Computed values

[r²SCAN] amorphous In-Ga-Zn oxide (In:Ga:Zn = 5:1:6), O atom (bonded to 1 In, 2 Ga and 1 Zn; to 2 Ga and 1 Zn without the defect; 3.98 Å from the defect) at an O vacancy holding two H (charge +2; as one H on metal and a hydroxyl; the missing O was bonded to 3 In; nearest metals In at 2.0 Å, In at 2.3 Å, In at 2.6 Å, In at 2.9 Å and In at 3.3 Å) (remark: such values missed their lab check; a learned potential made the glass): ¹⁷O quadrupolar coupling constant C_Q = 4.45 MHz, electric-field-gradient (EFG) asymmetry η = 0.16